{"formula": "Si1 Ti1", "sg": "Pnma", "case": "free-standing 0.76 nm diameter [100] nanowire, wire stoichiometry Ti10Si10, 20 atoms in the 1D unit cell", "xc": "r2SCAN", "remark": "magnetic here, unlike the bulk, perhaps spuriously; functionals differ widely on its moments", "largest local magnetic moment on any atom [μ_B]": 0.78, "minimum local magnetic moment (negative if antiparallel to the largest) [μ_B]": -0.20, "net total of the atom-resolved magnetic moments (20-atom cell) [μ_B]": 2.64}
{"formula": "Li2AuSb", "sg": "F-43m", "case": "r2SCAN structure", "xc": "HSE06 + Boltzmann transport with a constant mean free path", "remark": "the same calculation in r2SCAN missed its lab check; its Fermi surface is small, so slight doping could change this greatly; the lattice has imaginary phonons at 295 K in one or more functionals", "ordinary Hall coefficient R_0 in the weak-field limit at 295 K (negative for electron-like carriers) [×10⁻¹⁰ m³/C]": -123}
{"formula": "NH2-covered SiO2(101) in the α-cristobalite phase with an areal density of 4.9 NH2/nm²", "case": "reaction BuSH → SBu* + H* (by S-H scission, opening one of the surface's Si-O bonds; BuSH = butanethiol), lateral cell area: 1.63 nm²", "xc": "r2SCAN+rVV10", "remark": "this method missed its lab check on barriers; the slab has a lower form; the surface is metastable, as it has a lower form", "barrier height measured from the adsorbed state [eV]": 1.93, "transition-state energy relative to the separated reactants [eV]": 1.27}
{"formula": "Al", "sg": "Fm-3m", "case": "Ga on Al's site at the intrinsic stacking fault on (111), referenced to the corresponding site in the bulk crystal", "xc": "PBEsol on rescaled r2SCAN geometries (VASP)", "remark": "not checked against measurements", "site energy at 1.2 Å from the fault center (hexagonal stacking) [eV]": -0.031, "E_site at d = 3.5 Å from the fault center (cubic layer) [eV]": 0.001}
{"formula": "Ge(111) surface with each topmost Ge atom bonded to one Cl atom", "case": "etch step (*Ge)3GeCl + HF(g) → (*Ge)3GeF + HCl(g) (HF replacing Cl), periodic slab with a lateral area of 1.25 nm²", "xc": "r2SCAN+rVV10", "dipole change Δμ per cell along the outward surface normal (TS minus starting surface) [e Å]": 0.02, "Hirshfeld (stockholder) charge of the reacting germanium atom in the activated complex [e]": 0.17, "Hirshfeld (stockholder) charge of the reacting chlorine atom in the activated complex [e]": -0.08, "Hirshfeld (stockholder) charge of the reacting fluorine atom in the activated complex [e]": -0.17, "Hirshfeld (stockholder) charge of the reacting hydrogen atom in the activated complex [e]": 0.08, "change in outward dipole moment per cell after the reaction step and removal of any gaseous product, relative to the surface before the step [e Å]": -0.06}
{"formula": "Si(100)-(2×1):F with one F per dimer Si atom", "case": "one impact of a neutral 25 eV Ar atom, incident along the normal, aimed at a point 0.1 Å from the middle of the widest gap between the top atoms, on a line that passes 1.89 Å from Si 1.2 Å below the top and 0.15 Å from Si 2.5 Å below the top, slab at 0 K, at the moment of the greatest force on the projectile", "xc": "RPBE on r2SCAN geometries", "remark": "not checked against measurements; one trajectory, not a mean", "PE vs. resting slab + distant projectile [eV]": 14.40}
{"formula": "aqueous species Fe(C6H5N3)(H2O)5³⁺", "case": "octahedral, sextet, ligand bound by 1 ring N, protonated at ring N; ligand, in any protonation state: benzotriazole", "xc": "ωB97M-V/SMD//B3LYP-D4 with no outer waters", "Wiberg index of the bond between iron and the ligand's endocyclic nitrogen": 0.31, "WBI_min(Fe–OH2)": 0.24, "max Wiberg BO for Fe–aqua bonds": 0.26}
{"formula": "a-Si3N4 with 4.3 NH2/nm² and 4.3 NH/nm²", "case": "reaction [C6H4N3]* + HfCl4 → Cl* + [C6H4N3]HfCl3 at a full inhibitor layer of benzotriazole (bound by benzotriazole + NH2* → C6H4N3* + NH3; 3.4 per nm²), cell footprint 1.16 nm², gas pressure set to 10 Pa", "xc": "transition-state theory on r2SCAN+rVV10", "remark": "not checked against measurements; its edge-sharing tetrahedra may be unusually reactive; one patch of a glass that a learned potential made; the slab has a lower form; with estimated vibrations", "k_B T² d ln k/dT for the reaction from the adsorbed state at 250 °C [eV]": 1.84, "log10 of the first-order pre-exponential factor for reaction of the adsorbed species in s⁻¹ at 250 °C": 10.8, "base-10 logarithm of the unimolecular rate constant from the adsorbed state in s⁻¹ at 250 °C": -6.9, "log10 of the reverse rate constant in s⁻¹ at 250 °C": -1.6, "log10 of the reactive sticking probability at 250 °C": -18.1}